MgAs2O4 (space group P42/mbc, #135) was studied in r2SCAN shifted to the HSE06 gap, where its direct absorption onset at α = 1 μm⁻¹ equals 4.40 eV, its calculated absorption threshold measured from the band-gap energy equals 0.24 eV, its direct absorption onset at α = 10 μm⁻¹ equals 4.81 eV, its linear absorption coefficient (direct transitions, 589 nm) equals 0.00 per μm and its theoretical maximum power conversion efficiency of a 0.5 μm thick solar cell from direct absorption equals 0.0 %.
Within r2SCAN+U shifted to the HSE06 gap, RbCeMgCl6 (space group P-31c) is found to have a direct absorption onset at α = 1 μm⁻¹ of 6.29 eV, a calculated absorption threshold measured from the band-gap energy of 1.44 eV, a direct absorption onset at α = 10 μm⁻¹ of 7.90 eV, a linear absorption coefficient (direct transitions, 589 nm) of 0.00 per μm and a theoretical maximum power conversion efficiency of a 0.5 μm thick solar cell from direct absorption of 0.0 %.
Within r2SCAN+rVV10 shifted to the HSE06 gap, Cu(NO3)2 (space group P-1, #2) is found to have a direct absorption onset at α = 1 μm⁻¹ of 3.47 eV, a calculated absorption threshold measured from the band-gap energy of 0.12 eV, a direct absorption onset at α = 10 μm⁻¹ of 4.49 eV, a linear absorption coefficient (direct transitions, 589 nm) of 0.00 per μm and a theoretical maximum power conversion efficiency of a 0.5 μm thick solar cell from direct absorption of 1.2 %.
C11H11Cl2N3O3 (space group P-1, #2) was studied in r2SCAN+rVV10 shifted to the HSE06 gap, where its direct absorption onset at α = 1 μm⁻¹ equals 3.70 eV, its calculated absorption threshold measured from the band-gap energy equals 0.18 eV, its direct absorption onset at α = 10 μm⁻¹ equals 3.70 eV, its linear absorption coefficient (direct transitions, 589 nm) equals 0.00 per μm and its theoretical maximum power conversion efficiency of a 0.5 μm thick solar cell from direct absorption equals 0.5 %.
MnReF6 (space group R-3, #148) was studied in r2SCAN+U shifted to the HSE06 gap, where its direct absorption onset at α = 1 μm⁻¹ equals 4.82 eV, its calculated absorption threshold measured from the band-gap energy equals 0.72 eV, its direct absorption onset at α = 10 μm⁻¹ equals 4.87 eV, its linear absorption coefficient (direct transitions, 589 nm) equals 0.00 per μm and its theoretical maximum power conversion efficiency of a 0.5 μm thick solar cell from direct absorption equals 0.0 %.
BaZnFeF7 (space group P21/c, #14) was studied in r2SCAN+U shifted to the HSE06 gap, where its direct absorption onset at α = 1 μm⁻¹ equals 5.09 eV, its calculated absorption threshold measured from the band-gap energy equals 0.00 eV, its direct absorption onset at α = 10 μm⁻¹ equals 6.46 eV, its linear absorption coefficient (direct transitions, 589 nm) equals 0.00 per μm and its theoretical maximum power conversion efficiency of a 0.5 μm thick solar cell from direct absorption equals 0.0 %.
Within r2SCAN+U+rVV10 shifted to the HSE06 gap, Tl2MnBr3F (space group Immm) is found to have a direct absorption onset at α = 1 μm⁻¹ of 3.17 eV, a calculated absorption threshold measured from the band-gap energy of 0.40 eV, a direct absorption onset at α = 10 μm⁻¹ of 4.20 eV, a linear absorption coefficient (direct transitions, 589 nm) of 0.00 per μm and a theoretical maximum power conversion efficiency of a 0.5 μm thick solar cell from direct absorption of 2.7 %.
C3H9Al3NO14P3 (space group Cc, #9) was studied in r2SCAN+rVV10 shifted to the HSE06 gap, where its direct absorption onset at α = 1 μm⁻¹ equals 6.64 eV, its calculated absorption threshold measured from the band-gap energy equals 0.02 eV, its direct absorption onset at α = 10 μm⁻¹ equals 6.65 eV, its linear absorption coefficient (direct transitions, 589 nm) equals 0.00 per μm and its theoretical maximum power conversion efficiency of a 0.5 μm thick solar cell from direct absorption equals 0.0 %.
(CO2)(Cl2) (space group C2/m, #12) was studied in r2SCAN+rVV10 shifted to the HSE06 gap, where its direct absorption onset at α = 1 μm⁻¹ equals 4.76 eV, its calculated absorption threshold measured from the band-gap energy equals 0.17 eV, its direct absorption onset at α = 10 μm⁻¹ equals 6.92 eV, its linear absorption coefficient (direct transitions, 589 nm) equals 0.00 per μm and its theoretical maximum power conversion efficiency of a 0.5 μm thick solar cell from direct absorption equals 0.0 %.
Within r2SCAN shifted to the HSE06 gap, LaGaOS2 (space group Pca21, #29) is found to have a direct absorption onset at α = 1 μm⁻¹ of 4.01 eV, a calculated absorption threshold measured from the band-gap energy of 0.43 eV, a direct absorption onset at α = 10 μm⁻¹ of 4.46 eV, a linear absorption coefficient (direct transitions, 589 nm) of 0.00 per μm and a theoretical maximum power conversion efficiency of a 0.5 μm thick solar cell from direct absorption of 0.1 %.
Within r2SCAN shifted to the HSE06 gap, K3Na2PuO6 (space group C2/m, #12) is found to have a direct absorption onset at α = 1 μm⁻¹ of 3.64 eV, a calculated absorption threshold measured from the band-gap energy of 0.16 eV, a direct absorption onset at α = 10 μm⁻¹ of 3.70 eV, a linear absorption coefficient (direct transitions, 589 nm) of 0.00 per μm and a theoretical maximum power conversion efficiency of a 0.5 μm thick solar cell from direct absorption of 0.7 %.
Cs2YGaBr6 (space group P21/c, #14) was studied in r2SCAN+rVV10 shifted to the HSE06 gap, where its direct absorption onset at α = 1 μm⁻¹ equals 4.03 eV, its calculated absorption threshold measured from the band-gap energy equals 0.06 eV, its direct absorption onset at α = 10 μm⁻¹ equals 4.25 eV, its linear absorption coefficient (direct transitions, 589 nm) equals 0.00 per μm and its theoretical maximum power conversion efficiency of a 0.5 μm thick solar cell from direct absorption equals 0.0 %.
Within r2SCAN+rVV10 shifted to the HSE06 gap, CsLaMgI6 (space group P312) is found to have a direct absorption onset at α = 1 μm⁻¹ of 4.21 eV, a calculated absorption threshold measured from the band-gap energy of 0.02 eV, a direct absorption onset at α = 10 μm⁻¹ of 4.35 eV, a linear absorption coefficient (direct transitions, 589 nm) of 0.00 per μm and a theoretical maximum power conversion efficiency of a 0.5 μm thick solar cell from direct absorption of 0.0 %.
Within r2SCAN+U shifted to the HSE06 gap, ordered inverse spinel Li2FeCl4 is found to have a direct absorption onset at α = 1 μm⁻¹ of 4.10 eV, a calculated absorption threshold measured from the band-gap energy of 0.12 eV, a direct absorption onset at α = 10 μm⁻¹ of 5.51 eV, a linear absorption coefficient (direct transitions, 589 nm) of 0.00 per μm and a theoretical maximum power conversion efficiency of a 0.5 μm thick solar cell from direct absorption of 0.0 %.
Sr2ScNpO6 (space group P21/c, #14) was studied in r2SCAN shifted to the HSE06 gap, where its direct absorption onset at α = 1 μm⁻¹ equals 3.46 eV, its calculated absorption threshold measured from the band-gap energy equals 0.44 eV, its direct absorption onset at α = 10 μm⁻¹ equals 5.32 eV, its linear absorption coefficient (direct transitions, 589 nm) equals 0.00 per μm and its theoretical maximum power conversion efficiency of a 0.5 μm thick solar cell from direct absorption equals 1.2 %.
KTlAgF6 (space group C2) was studied in r2SCAN shifted to the HSE06 gap, where its direct absorption onset at α = 1 μm⁻¹ equals 3.09 eV, its calculated absorption threshold measured from the band-gap energy equals 0.05 eV, its direct absorption onset at α = 10 μm⁻¹ equals 4.91 eV, its linear absorption coefficient (direct transitions, 589 nm) equals 0.00 per μm and its theoretical maximum power conversion efficiency of a 0.5 μm thick solar cell from direct absorption equals 1.1 %.
Within r2SCAN+rVV10 shifted to the HSE06 gap, C12H8S4 (space group P-1, #2) is found to have a direct absorption onset at α = 1 μm⁻¹ of 3.27 eV, a calculated absorption threshold measured from the band-gap energy of 0.09 eV, a direct absorption onset at α = 10 μm⁻¹ of 4.22 eV, a linear absorption coefficient (direct transitions, 589 nm) of 0.00 per μm and a theoretical maximum power conversion efficiency of a 0.5 μm thick solar cell from direct absorption of 2.3 %.
C4H11N9O8 (space group P-1) was studied in r2SCAN+rVV10 shifted to the HSE06 gap, where its direct absorption onset at α = 1 μm⁻¹ equals 3.25 eV, its calculated absorption threshold measured from the band-gap energy equals 0.06 eV, its direct absorption onset at α = 10 μm⁻¹ equals 3.43 eV, its linear absorption coefficient (direct transitions, 589 nm) equals 0.00 per μm and its theoretical maximum power conversion efficiency of a 0.5 μm thick solar cell from direct absorption equals 1.6 %.
GdAlO3 (space group Imma, #74) was studied in r2SCAN shifted to the HSE06 gap, where its direct absorption onset at α = 1 μm⁻¹ equals 5.92 eV, its calculated absorption threshold measured from the band-gap energy equals 0.07 eV, its direct absorption onset at α = 10 μm⁻¹ equals 6.05 eV, its linear absorption coefficient (direct transitions, 589 nm) equals 0.00 per μm and its theoretical maximum power conversion efficiency of a 0.5 μm thick solar cell from direct absorption equals 0.0 %.
Gd2Ta2O7Cl2 (space group C2/m) was studied in r2SCAN shifted to the HSE06 gap, where its direct absorption onset at α = 1 μm⁻¹ equals 4.78 eV, its calculated absorption threshold measured from the band-gap energy equals 0.15 eV, its direct absorption onset at α = 10 μm⁻¹ equals 5.54 eV, its linear absorption coefficient (direct transitions, 589 nm) equals 0.00 per μm and its theoretical maximum power conversion efficiency of a 0.5 μm thick solar cell from direct absorption equals 0.0 %.
Within r2SCAN shifted to the HSE06 gap, Ag3B6O10I (space group Pnma) is found to have a direct absorption onset at α = 1 μm⁻¹ of 4.68 eV, a calculated absorption threshold measured from the band-gap energy of 0.62 eV, a direct absorption onset at α = 10 μm⁻¹ of 5.50 eV, a linear absorption coefficient (direct transitions, 589 nm) of 0.00 per μm and a theoretical maximum power conversion efficiency of a 0.5 μm thick solar cell from direct absorption of 0.0 %.
Within r2SCAN shifted to the HSE06 gap, Sc3VO7 (space group C2221, #20) is found to have a direct absorption onset at α = 1 μm⁻¹ of 3.13 eV, a calculated absorption threshold measured from the band-gap energy of 0.23 eV, a direct absorption onset at α = 10 μm⁻¹ of 3.44 eV, a linear absorption coefficient (direct transitions, 589 nm) of 0.00 per μm and a theoretical maximum power conversion efficiency of a 0.5 μm thick solar cell from direct absorption of 3.3 %.
Within r2SCAN+rVV10 shifted to the HSE06 gap, RbGa3Br8 (space group C2/m, #12) is found to have a direct absorption onset at α = 1 μm⁻¹ of 4.10 eV, a calculated absorption threshold measured from the band-gap energy of 0.03 eV, a direct absorption onset at α = 10 μm⁻¹ of 4.24 eV, a linear absorption coefficient (direct transitions, 589 nm) of 0.00 per μm and a theoretical maximum power conversion efficiency of a 0.5 μm thick solar cell from direct absorption of 0.0 %.
C12H14N2O6P2Zn (space group P-1, #2) was studied in r2SCAN+rVV10 shifted to the HSE06 gap, where its direct absorption onset at α = 1 μm⁻¹ equals 4.18 eV, its calculated absorption threshold measured from the band-gap energy equals 0.15 eV, its direct absorption onset at α = 10 μm⁻¹ equals 4.25 eV, its linear absorption coefficient (direct transitions, 589 nm) equals 0.00 per μm and its theoretical maximum power conversion efficiency of a 0.5 μm thick solar cell from direct absorption equals 0.0 %.